Formula & Symmetry & Case & Functional & Remark & Result \\
\hline
Ag2ScBO4 & I-4 & +3.6% shear strain between [100] and [001] & PET-MAD-S 1.6 (machine-learned potential) & - & energy relative to the unstrained cell 0.302 meV/atom; shear stress 0.408 GPa \\
Pb5S2Se2Te & R3m, #160 & +2% [0001] uniaxial strain, lateral dimensions fixed & r2SCAN+rVV10 & - & energy relative to the unstrained cell 2.741 meV/atom; uniaxial stress, positive in tension 1.467 GPa \\
Rb2BiSbO4 & C2 & -1.5% uniaxial strain along [100] & vdW-DF-cx & doubtful: it relaxed to a cell whose proportions differ from the given one's by over 8% & energy relative to the unstrained cell 0.583 meV/atom; uniaxial stress, positive in tension -0.645 GPa \\
tetragonal rutile tin dioxide & - & -3.6% isotropic strain within the (100) plane & LDA & - & energy relative to the unstrained cell 26.45 meV/atom; mean in-plane stress, positive in tension -9.867 GPa \\
gallium(III) sulfide & Imm2, #44 & +0.5% isotropic strain within the (001) plane & r2SCAN & - & energy relative to the unstrained cell 0.196 meV/atom; mean in-plane stress, positive in tension 0.404 GPa \\
silica & P21/c, #14 & -0.8% isotropic strain within the (001) plane & non-SCC DFTB (tight binding) & - & energy relative to the unstrained cell 0.035 meV/atom; mean in-plane stress, positive in tension -0.226 GPa \\
α-rhombohedral boron & - & -2.4% isotropic strain within the (0001) plane & r2SCAN+D4 & - & energy relative to the unstrained cell 16.03 meV/atom; mean in-plane stress, positive in tension -15.76 GPa \\
Si2S3O & C2, #5 & +1% isotropic strain within the (010) plane & r2SCAN & - & energy relative to the unstrained cell 1.168 meV/atom; mean in-plane stress, positive in tension 0.896 GPa \\
orthorhombic copper germanium selenide & - & +1% isotropic strain within the (001) plane & PET-MAD-S 1.6 (machine-learned potential) & - & energy relative to the unstrained cell 0.896 meV/atom; mean in-plane stress, positive in tension 0.660 GPa \\
VAu4 & I4/mmm & -3% biaxial strain in the (001) plane & LDA & doubtful & energy relative to the unstrained cell 12.81 meV/atom \\
Bi2GeO5 & Cmc21 & +1.5% biaxial strain in the (100) plane, other dimensions held & PBEsol & - & energy relative to the unstrained cell 2.876 meV/atom; mean in-plane stress, positive in tension 2.035 GPa \\
stibnite (antimony trisulfide) & - & +3% isotropic strain within the (001) plane & r2SCAN+D3(BJ) & - & energy relative to the unstrained cell 8.562 meV/atom; mean in-plane stress, positive in tension 1.773 GPa \\
InAlP2 & P-4m2, #115 & (001) biaxial strain, ε∥ = +3%, ε⊥ = 0 & vdW-DF2 & - & energy relative to the unstrained cell 17.49 meV/atom; mean in-plane stress, positive in tension 3.589 GPa \\
Cd2SnGeP4 & I-4, #82 & (100) biaxial strain, ε∥ = +3.6%, ε⊥ = 0 & LDA & - & energy relative to the unstrained cell 27.35 meV/atom; mean in-plane stress, positive in tension 5.043 GPa \\
CN & Pnnm, #58 & -0.5% [010] uniaxial strain & optB88-vdW & - & energy relative to the unstrained cell 0.256 meV/atom; uniaxial stress, positive in tension -2.283 GPa \\
cubic boron arsenide & - & +3% [001] uniaxial strain, lateral dimensions fixed & PBEsol+D3 & - & energy relative to the unstrained cell 9.701 meV/atom; uniaxial stress, positive in tension 7.456 GPa \\
orthorhombic molybdenum monoboride & - & (010) biaxial strain, ε∥ = +1%, ε⊥ = 0 & PET-OMat-S (machine-learned potential) & - & energy relative to the unstrained cell 4.320 meV/atom; mean in-plane stress, positive in tension 6.548 GPa \\
6H-silicon carbide & P63mc, #186 & -0.5% isotropic strain within the (10-10) plane & r2SCAN+D4 & - & energy relative to the unstrained cell 0.939 meV/atom; mean in-plane stress, positive in tension -2.957 GPa \\
Pb4STe3 & C2/m, #12 & -1.5% [010] uniaxial strain & r2SCAN & - & energy relative to the unstrained cell 1.197 meV/atom; uniaxial stress, positive in tension -0.783 GPa \\
Ga3AlP2As2 & P3m1, #156 & +2.4% [1-100] uniaxial strain, lateral dimensions fixed & PBEsol & - & energy relative to the unstrained cell 5.395 meV/atom; uniaxial stress, positive in tension 3.310 GPa \\
diindium pentatelluride & I4/m, #87 & (001) biaxial strain, ε∥ = -4.5%, ε⊥ = 0 & PBEsol & - & energy relative to the unstrained cell 26.84 meV/atom; mean in-plane stress, positive in tension -3.506 GPa \\
hexagonal yttrium oxide & P-3m1, #164 & +2.25% [1-100] uniaxial strain, lateral dimensions fixed & PBEsol & - & energy relative to the unstrained cell 5.011 meV/atom; uniaxial stress, positive in tension 5.513 GPa \\
Hf2CrN3 & Immm, #71 & -1.5% isotropic strain within the (001) plane & r2SCAN & doubtful: two programs disagree under PBEsol & energy relative to the unstrained cell 8.075 meV/atom \\
Ba2TlTaO6 & Fm-3m, #225 & -0.8% [001] uniaxial strain & PBEsol & - & energy relative to the unstrained cell 0.543 meV/atom; uniaxial stress, positive in tension -1.484 GPa \\
cubic antiperovskite Ca3SnO & - & -4.5% [111] uniaxial strain & rev-vdW-DF2 & - & energy relative to the unstrained cell 18.21 meV/atom; uniaxial stress, positive in tension -5.894 GPa \\
SnGe2Si5 & Pmm2, #25 & (100) biaxial strain, ε∥ = -3.6%, ε⊥ = 0 & r2SCAN & - & energy relative to the unstrained cell 39.89 meV/atom; mean in-plane stress, positive in tension -8.391 GPa \\
InGaAl4N3P3 & Cm & +3% uniaxial strain along [100] & SevenNet-l3i5 (machine-learned potential) & - & energy relative to the unstrained cell 4.315 meV/atom; uniaxial stress, positive in tension 2.929 GPa \\
Mg2HfTiO6 & R3, #146 & -0.75% [0001] uniaxial strain & r2SCAN & - & energy relative to the unstrained cell 0.460 meV/atom; uniaxial stress, positive in tension -1.822 GPa \\
Al5P2As3 & I-4m2 & -1% biaxial strain in the (110) plane & PBEsol & - & energy relative to the unstrained cell 1.597 meV/atom; mean in-plane stress, positive in tension -1.183 GPa \\
Sr3Ca3GeO8 & C2/m & +1.5% biaxial strain in the (001) plane & r2SCAN+D3(BJ) & - & energy relative to the unstrained cell 4.935 meV/atom; mean in-plane stress, positive in tension 3.349 GPa \\
BeZnSeTe & R3m, #160 & +4.5% [1-100] uniaxial strain & MACE-MPA-0 (machine-learned potential) & - & energy relative to the unstrained cell 12.65 meV/atom; uniaxial stress, positive in tension 3.861 GPa \\
double perovskite Ba2ScSbO6 & - & +2.25% isotropic strain within the (001) plane & optB88-vdW & - & energy relative to the unstrained cell 12.03 meV/atom; mean in-plane stress, positive in tension 5.701 GPa \\